We ran r²SCAN on HSE06 geometries on a Pt_Ga center in alpha-gallium(III) nitride (charge 0, spin 3/2, about C3v symmetry, nucleus: Ga with 4 N at 1.93 to 1.95 Å, 3.2 Å from the atom with the most spin, mean of 3 alike) (remark: the sign means little, as η is near 1) and found that its ⁶⁹Ga quadrupole coupling constant is 4.83 MHz.